First-principles data

Zr2TiSiO8 in I-4m2, +2% biaxial strain in the (001) plane
functional: DFT (PBE)
lattice constant a: 6.905 Å
lattice constant c: 6.148 Å
density: 4.378 g/cm³
mean distance to the nearest neighbour: 1.810 Å
shortest distance from O to its first shell of neighbours: 1.655 Å
longest distance from O to its first shell of neighbours: 1.808 Å